Calculated properties

Calculations on a (10-10)-oriented AgGa3Al surface (space group P6_3mc) (7.7 Å film) with PBEsol yield a work function of 4.12 eV. Calculations on a (110)-oriented film of Mg2YAg (about 7 Å thick, with Cd for the outermost Mg) with optPBE-vdW yield a work function of 3.82 eV. Calculations on a (010)-oriented AuBi surface (space group Fddd) (9.1 Å film) with HISS yield a work function of 4.46 eV. Calculations on a (101)-oriented Ca5Ag4Zn surface (space group P4/mmm) (7.2 Å film) with HSEsol yield a work function of 3.21 eV. With BEEF-vdW, we obtain for a sheet of 2H-NbTe2 (space group P63/mmc) (1 layer) a work function of 5.25 eV. Calculations on the (100) surface of CrB-type ScSi (space group Cmcm) (5.9 Å film) with r²SCAN yield a work function of 4.00 eV. With mBEEF, we obtain for a (100)-oriented Mg2Ga2Al3 surface (space group C2/m) (14.2 Å film) a work function of 4.16 eV. Calculations on a (11-20)-oriented NiF3 surface (space group R-3) (12.0 Å film) with PBEsol yield a work function of 8.26 eV. Calculations on a (001)-oriented SrAu3Sn3 surface (space group Pmmn) (9.5 Å film) with HSE06 yield a work function of 4.37 eV. Calculations on a (110)-oriented MgAu7Al2 surface (space group I4/mmm) (6.4 Å film) with r²SCAN yield a work function of 4.70 eV. Calculations on a 2D slab of VSnS2Se2 (space group P2/m) (1 layer) with PBEsol+SOC yield a work function of 5.61 eV. With HSE06, we obtain for a (11-20)-oriented Ru2RhCoAl4 surface (space group R3m) (8.3 Å film) a work function of 4.73 eV. With r²SCAN+D3(BJ)-ATM, we obtain for a (11-20)-oriented Na2TaVSe4 surface (space group P-6m2) (5.2 Å film) a work function of 4.12 eV. Calculations on a (110)-oriented Ti3Rh2Pd surface (space group P4/mmm) (8.2 Å film) with rMS-RPBEl yield a work function of 4.02 eV. Calculations on a (11-20)-oriented Nb2GaC surface (space group R-3m) (7.8 Å film) with PBEsol yield a work function of 3.59 eV. With PBEsol, we obtain for the (010) surface of Sc3TaNb2C6 (space group C2/m) (4.8 Å film) a work function of 3.84 eV. Calculations on a (10-10)-oriented CrPdAs surface (space group P-62m) (16.8 Å film) with r²SCAN yield a work function of 4.67 eV. With HISS, we obtain for the (110) surface of MgVRu2 (space group P4/mmm) (4.2 Å film) a work function of 4.46 eV. Calculations on a (10-10) film of Ca2Ag (about 7 Å thick, with Sr for the outermost Ca) with HSEsol yield a work function of 2.51 eV. Calculations on a (11-20)-oriented BaPd2Ge surface (space group P6_3/mmc) (8.8 Å film) with PBEsol yield a work function of 3.35 eV. With LDA, we obtain for a (001)-oriented ordered W0.6Mo0.4Ge0.4Si1.6 surface (space group C2/m) (11.4 Å film) a work function of 4.35 eV. Calculations on the (100) surface of BaZnIn3 (space group I4mm) (9.4 Å film) with r²SCAN+rVV10 yield a work function of 3.66 eV. Calculations on a (001)-oriented Y2SnTe4 surface (space group C2/m) (6.8 Å film) with PBEsol (remark: doubtful) yield a work function of 5.35 eV. With optB88-vdW, we obtain for a (110)-oriented Ir2ZnAl surface (space group Fm-3m) (6.3 Å film) a work function of 4.95 eV. With r²SCAN, we obtain for a (100)-oriented ScNiSi3 surface (space group Cmmm) (7.6 Å film) a work function of 4.66 eV. With r²SCAN, we obtain for the (110) surface of RuNi2Cu (space group P4/mmm) (7.3 Å film) a work function of 4.84 eV. Calculations on N_S in a sheet of TaS2 (4.17% N) with r²SCAN yield a work function of 5.31 eV. Calculations on a (100)-oriented UCuBi2 surface (space group P4/nmm) (4.5 Å film) with PBEsol (remark: not the ground state) yield a work function of 3.96 eV. With HISS, we obtain for a (100)-oriented Ba2Mg6In surface (space group C2/m) (15.9 Å film) a work function of 2.63 eV. Calculations on a (001)-oriented Rh4InSn6 surface (space group I-42m) (14.5 Å film) with MS1 yield a work function of 4.62 eV. With r²SCAN+D3(BJ), we obtain for a (11-20)-oriented Y4RuCu2Zn surface (space group R-3m) (7.3 Å film) a work function of 3.36 eV. With PBEsol, we obtain for the (0001) surface of WCuAl (space group P3112) (10.6 Å film) a work function of 4.59 eV.